When the etch reaction LaCl3(s) + 2 CH3COOH(g) → LaCl(CH3COO)2(g) + 2 HCl(g) of bulk LaCl$_3$ crystal [P63/m] is calculated with HSE06-D3(BJ)//r²SCAN+rVV10 (remark: only r2SCAN+rVV10 has a lab check's verdict), the energy change of the overall reaction per etched atom is 3.29 eV.

When the reaction Zr* + 4 F* + Ga(NMe2)3(g) → Zr vacancy + ZrF3(NMe2)(g) + GaF(NMe2)2(g) at a top Zr atom (originally bonded to 6 F) on non-crystalline ZrF$_4$ (lateral cell area of 1.39 nm²) is calculated with rev-vdW-DF2//r²SCAN+rVV10 (remark: r2SCAN+rVV10 missed its lab check on which materials etch; one site of one small amorphous model), the energy change of the overall reaction per etched atom is 2.78 eV.